Calculated properties

crystal  space group  case  theory  result
La4BiAs2  P21/m, no. 11  neutral Ne_i, periodic cell with 28 atoms  BEEF-vdW  density of states within about 0.4 eV of the Fermi level 0.823 states/eV per atom
(11-20) LaFe2Si surface  R3m, no. 160  3.9 Å thick film  PBEsol+DMFT  largest lasting moment of a d shell in the paramagnet 1.674 μB; largest instantaneous moment of a d shell 2.284 μB; mass enhancement of the quasiparticles 3.035
(010) Pb3Zn2S5 surface  C2/m, no. 12  8.2 Å thick film  DFT (PBEsol)  electron affinity 3.63 eV
Mn2CoZn  -  slab cut parallel to the (110) plane, roughly 8 angstroms thick  HSE06 hybrid DFT  net moment 2.36 μB/atom